Simulation summary

According to r2SCAN+U+rVV10, Ti3OCl7 in Cm has a first-neighbor distance r(Ti–O) of 1.91 Å and a first-neighbor distance r(Ti–Cl) of 2.41 Å. According to r2SCAN, Mg<sub>14</sub>CaSi in Amm2 has a ⟨q<sub>Bader</sub>⟩(Ca) of 1.18 e and a ⟨q<sub>Bader</sub>⟩(Si) of -2.71 e.